DFT results

At the LDA level, Pb3HfTi2O9 (space group Pm) (remark: doubtful) shows a directionally averaged hole effective mass (harmonic mean) of 0.506 m_0. According to HSE12s, C2H6Zn (space group P21/c) (at 4 GPa) (remark: doubtful) has a directionally averaged hole effective mass (harmonic mean) of 1.585 m_0. At the SCAN level, Ca2PI (space group P3m1) (remark: doubtful) shows a directionally averaged hole effective mass (harmonic mean) of 1.221 m_0. According to TASK, WLi3O3H3 (space group R3) (remark: doubtful) has a directionally averaged hole effective mass (harmonic mean) of 3.603 m_0.